DFT results

## hydroxylated (-111) face of monoclinic-phase HfO2 with singly coordinated OH at 2.3 nm⁻² and bridging OH at 2.3 nm⁻², band of the bend of OH bonded to two Hf (the higher in wavenumber of 2 such; 2 modes per cell) at the reacting site before the step O-H* + MoO2Cl2 → O-MoO2Cl* + HCl, in-plane cell area of 1.3 nm²
GGA-PBEsol results
remark: such values missed their lab check in r2SCAN+rVV10
harmonic vibrational frequency (intensity-weighted average): 1139 1/cm

## Si3N4 on Si(001), Si atom (bonded to 1 H at 1.61 Å and 3 Si at 2.32 to 2.34 Å; bonded to the added H; 9.1 Å into the Si from the interface) at interstitial H (charge +1; 8.3 Å into the Si from the interface) in a stack
HSE06 ΔSCF results
remark: atoms' shifts narrowly missed their lab check; one small model of the interface; the frozen core made Si's shifts 12% too large in test molecules
Si 2p CLS vs. the average BE inside defect-free Si: 1.08 eV